Computed values

At the r2SCAN+rVV10 level, a shorted capacitor of polar (Pca21) Hf0.5Zr0.5O2 (001) between Si-ended CoSi2(001) electrodes (8 cation planes thick, ordered alloy, fluorite-type CoSi2 strained to fit the film, abrupt single-domain model, polarization counted from cubic fluorite, with 1/2 O removed for each outermost cation at its top interface, polarized away from the top interface, at the interface that the polarization points away from) (remark: not checked against measurements; the electrode is strained by up to 5.1%) shows a number of contacts per unit area between film Zr and electrode Si atoms of 15.1 per nm², a minimum distance between Zr in the film and Si in the electrode of 3.03 Å and a ⟨d⟩ of Zr(film)–Si(electrode) contacts of 3.09 Å.
At the r2SCAN level, an O atom (bonded to 1 In and 3 Zn; 3.33 Å from the defect) at interstitial H (charge -1; as H on metal; nearest metals In at 1.9 Å, In at 2.0 Å, Zn at 2.8 Å, In at 2.9 Å and Zn at 3.1 Å) in non-crystalline In-Zn oxide of metal composition In:Zn = 1:2 (remark: such values missed their lab check; a learned potential made the glass; usually not the lowest form at this charge; the sign means little, as η is near 1) shows a C_Q(¹⁷O) of 2.18 MHz and an electric-field-gradient (EFG) asymmetry η of 0.98.
According to PBE0-D3(BJ)/SMD//B3LYP-D4, Ti-O bond scission in Ti(OSiH3)2(OH)-OSiH3 (Ti silicate cluster model) by aqueous HF in the presence of H3O⁺ (3 further explicit waters, etchant at 1 mol/L, its parts already together, a path on which the metal first binds the new group) (remark: this method missed its lab check; the change with temperature is unreliable; the metal has fewer neighbors than in many solids, so may react far more easily than its film; the metal may hold too few waters; ωB97M-V's barriers on metals are below measured ones; forms with a further bridge, which can be much lower, were left out) has a log₁₀(k_TST/s⁻¹) per bond (80 °C, [preassociated etchant] = 1 M) of 7.8.
At the binary-encounter-Bethe (BEB) theory on G0W0 levels//ωB97X-D3(BJ) level, gaseous SiH3(iPr-amd) (name: (N,N'-diisopropylacetamidinato)silane) (remark: this method missed its lab check) shows a peak value of the total electron ionisation cross-section Q_ion of 31.7 Å².
According to ωB97M-V/SMD//B3LYP-D4, the second transition state in the aqueous cleavage of the Si-H bond of Si(SiH3)3-H (a cluster model of silicon) by OH⁻ (no further explicit waters, etchant at 1 mol/L, associative path; at this point: Si-H breaks and H transfer) has a WBI of the Si–H bond to the leaving group of 0.16, a net atomic charge of the silicon centre from intrinsic atomic orbitals of 0.49 e and a q_IAO(leaving H) of -0.63 e.
According to r2SCAN+rVV10, a gain peak (mostly the O-H stretch of weakly hydrogen-bonded OH bonded to Si; the higher in wavenumber of 2 such) in the infrared difference spectrum (after less before, reacting groups only, field normal to the surface, 20 cm-1 line width) of the step O-SiMe3* + BCl3 → O-BCl2* + SiMe3Cl (earlier: SiMe3(NMe2) binds at O-H and loses NMe2 as HNMe2) on SiO2(101) (α-cristobalite, 4.9 single silanols/nm²) (1.6 nm² cell) (remark: such values missed their lab check in r2SCAN+rVV10; the product may have lower forms) has a harm. freq. of 3820 1/cm.
At the harmonic transition-state theory on optB88-vdW//rev-vdW-DF2 level, the reaction Rh(acac)(cod)* → Rh(cyclo[CH2CH2CHCHCH2CHCHCH])(acac)* + H* on Rh(211) precovered with 1.1 acac per nm² (1.78 nm² cell, acac: acetylacetonate, cod: 1,5-cyclooctadiene) (remark: the same calculation in rev-vdW-DF2 missed its lab check on clean surfaces' barriers; may be too fast, as any rise to the separated fragments isn't counted) shows a decadic logarithm of the forward rate coefficient in s⁻¹ at 200 °C of 7.7, a decadic logarithm of the forward rate coefficient in s⁻¹ at 300 °C of 8.7, a decadic logarithm of the forward rate coefficient in s⁻¹ at 400 °C of 9.3 and a base-10 logarithm of the reaction probability per incident gas molecule at 300 °C, if not blocked by the layer of 0.0.
According to r2SCAN, a germanium dopant on an aluminum site next to a silicon dopant on an aluminum site in wurtzite AlN (P6_3mc) (charge -2, Cs symmetry) has a shortest Si–N bond length at the defect (72-site supercell, single k-point) of 1.664 Å and a total spin moment m_spin of 0 μ_B.
At the RPBE level, Co (Fm-3m) (in shear on (111) along [11-2], other stresses relaxed) (remark: past the first instability in PBEsol) shows a true stress in shear at 10.5% strain of 3.88 GPa, a true stress in shear at 12.2% strain of 3.97 GPa, a true stress in shear at 14% strain of 4.03 GPa, a true stress in shear at 15.8% strain of 3.94 GPa and a true stress in shear at 17.5% strain of 3.69 GPa.
At the r2SCAN+rVV10 level, the band of the Ga-O stretch of OH bonded to Ga (mixed with the Sn-O stretch of O bonded to Ga, In and Sn; Ga-O stretch of O bonded to Ga, In and Sn; 2 modes per cell) at the reacting site after the step O-SnMe3* + H2O → O-SnMe2(OH)* + CH4 (earlier: SnMe4 binds at O-H and loses Me as CH4) on amorphous InGaZnO4 with a surface OH density of 6.9 nm⁻² (1.2 nm² cell) (remark: not checked against measurements; one small patch, and a learned potential made the glass; the product may have lower forms) shows an out-of-plane IR intensity per cell of 92 km/mol.
According to r2SCAN, interstitial O near the interface of SiO2 on the polar faces of GaN (3.0 Å into the GaN from interface 1, the Ga face, (0001), of GaN against SiO2, bonded to 4 Ga at charge +2, bonded to 3 Ga + 1 N at charge 0) (remark: one site in one model; includes a wider rearrangement of the stack; the defect moves or rebonds away from this site; the same calculation in HSE06 missed its lab check) has a trap energy ET − EV for the +2/+1 transition, with respect to the GaN valence band of 0.86 eV and a trap energy ET − EV for the +1/0 transition, with respect to the GaN valence band of 1.80 eV.
According to LAK on r2SCAN geometries, SiGe (F-43m) with Se on 6.25% of the Si sites (1.5×10²¹ cm⁻³) (ordered alloy, periodic array of neutral dopants, at the undoped r2SCAN lattice, site symmetry -43m, no spin-orbit coupling) (remark: not checked against measurements; its carriers are neither clearly free nor bound) has a conduction band energy at the L point with respect to the CBM in the pristine host of 0.450 eV.